Simulation summary

* Li4Y3S5 in R-3m: r²SCAN+rVV10, from the optical spectrum intraband plasma frequency 3.37 eV
* Sn₆SrY in P4/mmm, wavelength: 633, thickness: 10: PBE, from the optical spectrum intraband plasma frequency 5.85 eV
* BiLiSb₂ in P3̄m1: r²SCAN, from the optical spectrum intraband plasma frequency 9.73 eV
* CaN₂Sr₃Tl₂ in Amm2: r²SCAN, from the optical spectrum intraband plasma frequency 2.76 eV
* B₄CaMg₆Sc in P3m1: r²SCAN, from the optical spectrum intraband plasma frequency 4.33 eV
* CCl₂Nb₂Pb in P3̄m1: r²SCAN+rVV10, from the optical spectrum intraband plasma frequency 4.13 eV
* Mg₂Pt₂Sn in P3m1: r²SCAN, from the optical spectrum intraband plasma frequency 6.08 eV
* HfTaB3 in Cmcm: r²SCAN, from the optical spectrum intraband plasma frequency 4.26 eV
* Sr2Mg2Rh in P21/m, wavelength: 633, thickness: 10: PBEsol, from the optical spectrum intraband plasma frequency 2.82 eV
* Li₂MgPb₃ in P3̄m1: r²SCAN, from the optical spectrum intraband plasma frequency 8.65 eV
* SrNi2Sb2 in I4/mmm: r²SCAN+rVV10, from the optical spectrum intraband plasma frequency 4.70 eV
* Mg2Hg2Al in P3, wavelength: 350, thickness: 10: PBEsol, from the optical spectrum intraband plasma frequency 6.14 eV
* BLi₂Pt₂ in P4/mbm: r²SCAN, from the optical spectrum intraband plasma frequency 4.48 eV
* CaHf₃S₆ in C2/m, wavelength: 633, thickness: 10: PBEsol, from the optical spectrum intraband plasma frequency 3.87 eV
* ClIZr in P3m1, wavelength: 633, thickness: 10: PBE+D3, from the optical spectrum intraband plasma frequency 2.49 eV
* Ca₂SbTl₅ in P4/mmm: r²SCAN, from the optical spectrum intraband plasma frequency 6.37 eV